Simulation summary

We ran HSE06 with spin-orbit coupling where it matters, at 300 K on monoclinic Ag2GeHgS4 (Pc) (carriers: electrons) and found that its electron density-of-states effective mass (HSE06) is 0.17 m_e.
We ran HSE06 with spin-orbit coupling where it matters, at 300 K on triclinic AgGaS5Zn3 (P1) and found that its electron density-of-states effective mass (HSE06) is 0.21 m_e.
When Ag2MgSnS4 (P-42m) is calculated with HSE06 with spin-orbit coupling where it matters, at 300 K, the electron density-of-states effective mass (HSE06) is 0.23 m_e.
We ran HSE06 with spin-orbit coupling where it matters, at 300 K on orthorhombic BeO2Zn (Pna21) and found that its electron density-of-states effective mass (HSE06) is 0.40 m_e.
We ran HSE06 with spin-orbit coupling where it matters, at 300 K on tetragonal Ga4GeSb2Se (I-42m) and found that its electron density-of-states effective mass (HSE06) is 0.11 m_e.
We ran HSE06 with spin-orbit coupling where it matters, at 300 K on Ba3GeO (Pnma) and found that its electron density-of-states effective mass (HSE06) is 0.39 m_e.
We ran HSE06 with spin-orbit coupling where it matters, at 300 K on tetragonal Ag2CdSiTe4 (I-42m) and found that its electron density-of-states effective mass (HSE06) is 0.11 m_e.
When monoclinic Ga2HgSe3 (P21/m) is calculated with HSE06 with spin-orbit coupling where it matters, at 300 K, the electron density-of-states effective mass (HSE06) is 1.12 m_e.
We ran HSE06 with spin-orbit coupling where it matters, at 300 K on tetragonal InTe2Tl (I4/mcm) and found that its electron density-of-states effective mass (HSE06) is 0.88 m_e.
When normal spinel In2MgS4 is calculated with HSE06 with spin-orbit coupling where it matters, at 300 K, the electron density-of-states effective mass (HSE06) is 0.68 m_e.
When chalcopyrite P2SnZn (I-42d) (carriers: electrons) is calculated with HSE06 with spin-orbit coupling where it matters, at 300 K, the electron density-of-states effective mass (HSE06) is 0.12 m_e.
We ran HSE06 with spin-orbit coupling where it matters, at 300 K on Ba2Sc2O5 (Ima2) (carriers: electrons) and found that its electron density-of-states effective mass (HSE06) is 0.72 m_e.
We ran HSE06 with spin-orbit coupling where it matters, at 300 K on tetragonal AlInTe2 (I4/mcm) and found that its electron density-of-states effective mass (HSE06) is 0.41 m_e.
When ZnWN2 (P63/mmc) is calculated with HSE06 with spin-orbit coupling where it matters, at 300 K, the electron density-of-states effective mass (HSE06) is 1.53 m_e.
We ran HSE06 with spin-orbit coupling where it matters, at 300 K on orthorhombic Ga2S5Sn2 (Pna21) and found that its electron density-of-states effective mass (HSE06) is 1.08 m_e.
When rhombohedral SbSiTe3 (R-3) is calculated with HSE06 with spin-orbit coupling where it matters, at 300 K, the electron density-of-states effective mass (HSE06) is 0.17 m_e.
When weberite O7Sb2Sr2 is calculated with HSE06 with spin-orbit coupling where it matters, at 300 K, the electron density-of-states effective mass (HSE06) is 0.33 m_e.
We ran HSE06 with spin-orbit coupling where it matters, at 300 K on rhombohedral GeInSe (R-3m) and found that its electron density-of-states effective mass (HSE06) is 0.10 m_e.
When hexagonal MoN2Zn (P63/mmc) (carriers: electrons) is calculated with HSE06 with spin-orbit coupling where it matters, at 300 K, the electron density-of-states effective mass (HSE06) is 1.74 m_e.
We ran HSE06 with spin-orbit coupling where it matters, at 300 K on Ag2HgGeSeS3 (Cm) (carriers: electrons) and found that its electron density-of-states effective mass (HSE06) is 0.16 m_e.
We ran HSE06 with spin-orbit coupling where it matters, at 300 K on tetragonal In2P4SnZn (I-4) and found that its electron density-of-states effective mass (HSE06) is 0.10 m_e.
We ran HSE06 with spin-orbit coupling where it matters, at 300 K on tetragonal AgInS4Zn2 (I-4) and found that its electron density-of-states effective mass (HSE06) is 0.19 m_e.
We ran HSE06 with spin-orbit coupling where it matters, at 300 K on trigonal Ge2O6Zr (P-31m) and found that its electron density-of-states effective mass (HSE06) is 3.68 m_e.
We ran HSE06 with spin-orbit coupling where it matters, at 300 K on orthorhombic AgInS4Sn (Imma) and found that its electron density-of-states effective mass (HSE06) is 0.18 m_e.